DFT results

AgGaPH in P3m1 | SOGGA11-X | computed energy gap: 2.85 eV